Computed values

a mean-field microkinetic model on rev-vdW-DF2 (worse than guessing on published processes) predicts that Mo(110) surface under thermal ALD of Mo with Mo(C6H6)2, O2 and NH3 supplied in turn (doses: 10 Pa for 2 s then 100 Pa for 10 s then 100 Pa for 10 s, with 5 s purges) (remark: this model missed its lab check; the model has no sink for the precursor's carbon, so any that stays limits growth; saturation is unsure, as dense layers rebuild the surface; no growth of Mo, with solid MoO2 favoured; that may be false, as this functional puts deposition too far uphill; the lack of growth may be false, as a ligand can't leave in the model) has a net Mo growth per cycle at 100 °C of 0.00 atoms/nm², a net Mo growth per cycle at 200 °C of 0.00 atoms/nm² and a net Mo growth per cycle at 300 °C of 0.00 atoms/nm².